Simulation summary

Ba2ZrTiO6 (P4mm), neutral Zr interstitial, 30-atom cell, from the pure elements by MACE-MPA-0 (machine-learned potential) => formation energy 5.42 eV
orthorhombic Sr8S2TeSe5 (Immm) by r2SCAN => calculated E_gap 2.48 eV
BaIrCu (C2/m), (100) surface, 5.3 Å film by PET-OMat-S (machine-learned potential) => surface energy γ 0.51 J m⁻²
triclinic SrPt5Sb (P-1) by r²SCAN+SOC => DOS near EF (about ±0.4 eV) 0.626 states/eV per atom